Formula & Space group & System & Theory & Calculated smallest direct gap [eV] \\
\hline
Zn2RbCsSb2 & P-3m1, trigonal & keeping the CsRbZn2As2 lattice & HSE06 & 1.081 \\
SrBaLi2As2 & P-3m1, trigonal & - & HSE06 & 1.689 \\
Na2H2ClF3 & Pm & - & PBEsol & 4.909 \\
TlPtHfLi & F-43m, cubic & - & evGW@r2SCAN & 2.314 \\
CdI2-type HfS2 & - & [1-100] axis strained uniaxially by +2.4% & MS0 & 2.038 \\